First-principles data

O atom transfer from adsorbed MoO2Br to the Si-terminated Mo5Si3(110) surface, leaving MoOBr* by harmonic transition-state theory on RPBE//rev-vdW-DF2 (remark: the barrier may be far too high, as the top wasn't joined to the reactant; no saddle, as the path falls straight to the products) -> log10 of the forward rate constant in s⁻¹ (200 °C) 11.9, log10 of the forward rate constant in s⁻¹ (300 °C) 12.2, log10 of the forward rate constant in s⁻¹ (400 °C) 12.4, log10 of the backward rate constant in s⁻¹ (300 °C, per site at unit coverages) 9.0